Computed values

r²SCAN run on SrPd7Sb2P2 [C2/m] finished: density of states at the Fermi energy including spin-orbit interaction = 0.45 per eV per atom
r²SCAN run on Ca2Rh3PdSb4 [P-4m2] finished: density of states at the Fermi energy including spin-orbit interaction = 0.51 per eV per atom
r2SCAN+rVV10 run on orthorhombic SnCuLa₂Se₅ [Cmc2₁, orthorhombic] finished: density of states at the Fermi energy including spin-orbit interaction = 0.31 per eV per atom
r²SCAN run on tetragonal AuPt₃Sr₂Si₄ [P4̄m2, tetragonal] finished: density of states at the Fermi energy including spin-orbit interaction = 0.38 per eV per atom